Calculated properties

r²SCAN+SOC gives a neutral C vacancy (site 2 of 4) in Si7C4Ge3 (P1) (28-atom cell) a near-Fermi-level density of states (DOS, window half-width ≈ 0.4 eV) of 0.117 states/eV per atom.
vdW-DF-cx predicts that CoAu<sub>2</sub>Ga<sub>2</sub> (P3m1, no. 156) has a calculated E<sub>gap</sub> of 0.00 eV.
LDA gives Lu substituting for Ti (14-fold site) in Ti2Ni (Fd-3m) (1 in 16) a near-Fermi-level density of states (DOS, window half-width ≈ 0.4 eV) of 1.507 states/eV per atom.
HSE03 gives Ba<sub>4</sub>Zn<sub>4</sub>N (I4/mmm, no. 139) a near-Fermi-level density of states (DOS, window half-width ≈ 0.4 eV) of 0.660 states/eV per atom.
LDA gives Sb<sub>As</sub> in La<sub>5</sub>In<sub>2</sub>As (I4/mcm, no. 140) (1 in 4) (remark: doubtful: it includes the strain energy of another functional's geometry) a ΔE<sub>sub</sub> of -0.04 eV.
HSE gives a (100) slab of CdZn<sub>2</sub>SSe<sub>2</sub> (I-4m2, no. 119) (8.0 Å film) a mean nearest-neighbor separation of 2.404 angstrom, a distance between the top and bottom atomic planes of the slab of 6.578 angstrom and a closest atom–atom distance of 2.295 angstrom.
HSE predicts that SrAuBi<sub>2</sub> (P4/nmm, no. 129) has a calculated E<sub>gap</sub> of 0.00 eV.
HSE predicts that neutral V<sub>F</sub> (next to 1 Mn) in LaMnF<sub>5</sub> (C2/c, no. 15) (28-atom cell, from the pure elements) (remark: not the ground state) has a formation energy of 6.33 eV.